{"compound": "NaFr2I", "space_group": "#123", "method": "r2SCAN+rVV10", "CIELAB lightness L*": 64, "a* value": 0.00, "CIELAB yellow-blue coordinate b*": 34, "CIE 1976 a,b chroma": 34}
{"compound": "MnNi5Si", "space_group": "P4/mmm", "method": "r2SCAN", "CIELAB lightness L*": 83, "a* value": 0.00, "CIELAB yellow-blue coordinate b*": 2, "CIE 1976 a,b chroma": 2}
{"compound": "RhLaSbO", "space_group": "#129", "method": "r2SCAN", "CIELAB lightness L*": 70, "a* value": -2, "CIELAB yellow-blue coordinate b*": 7, "CIE 1976 a,b chroma": 7}
{"compound": "BaPd2SnP", "space_group": "P4/nmm", "method": "r2SCAN", "CIELAB lightness L*": 79, "a* value": -1, "CIELAB yellow-blue coordinate b*": 39, "CIE 1976 a,b chroma": 39}
{"compound": "Ru2NbMg", "space_group": "#123", "method": "r2SCAN", "CIELAB lightness L*": 81, "a* value": -2, "CIELAB yellow-blue coordinate b*": -3, "CIE 1976 a,b chroma": 4}
{"compound": "Mn2VNb", "space_group": "#225", "method": "r2SCAN", "CIELAB lightness L*": 76, "a* value": 0.00, "CIELAB yellow-blue coordinate b*": 0.00, "CIE 1976 a,b chroma": 0.00}
{"compound": "IrRh5Zr2", "space_group": "#55", "method": "r2SCAN", "CIELAB lightness L*": 77, "a* value": 12, "CIELAB yellow-blue coordinate b*": -3, "CIE 1976 a,b chroma": 13}
{"compound": "C15 Pd2Sr", "method": "r2SCAN", "CIELAB lightness L*": 81, "a* value": -5, "CIELAB yellow-blue coordinate b*": 12, "CIE 1976 a,b chroma": 13}
{"compound": "SnPd7As2Te2", "space_group": "#139", "method": "r2SCAN", "CIELAB lightness L*": 86, "a* value": -2, "CIELAB yellow-blue coordinate b*": 5, "CIE 1976 a,b chroma": 6}
{"compound": "PtRhNiV", "space_group": "#119", "method": "r2SCAN", "CIELAB lightness L*": 87, "a* value": -1, "CIELAB yellow-blue coordinate b*": -2, "CIE 1976 a,b chroma": 3}
{"compound": "Zn10Pd2Y", "space_group": "#69", "method": "r2SCAN", "CIELAB lightness L*": 83, "a* value": 4, "CIELAB yellow-blue coordinate b*": 7, "CIE 1976 a,b chroma": 8}
{"compound": "Al4Ni2HfCa", "space_group": "#38", "method": "r2SCAN", "CIELAB lightness L*": 79, "a* value": -2, "CIELAB yellow-blue coordinate b*": 2, "CIE 1976 a,b chroma": 3}
{"compound": "Pt6PdMg5", "space_group": "#71", "method": "r2SCAN", "CIELAB lightness L*": 81, "a* value": 1, "CIELAB yellow-blue coordinate b*": 2, "CIE 1976 a,b chroma": 2}
{"compound": "SnRuNiMg", "space_group": "#216", "method": "r2SCAN", "CIELAB lightness L*": 74, "a* value": 2, "CIELAB yellow-blue coordinate b*": 4, "CIE 1976 a,b chroma": 5}
{"compound": "AgPd5Mg3", "space_group": "#193", "method": "r2SCAN", "CIELAB lightness L*": 80, "a* value": -1, "CIELAB yellow-blue coordinate b*": 4, "CIE 1976 a,b chroma": 4}
{"compound": "ordered YIn0.75Ga0.25", "space_group": "#123", "method": "r2SCAN", "CIELAB lightness L*": 82, "a* value": 0.00, "CIELAB yellow-blue coordinate b*": -2, "CIE 1976 a,b chroma": 2}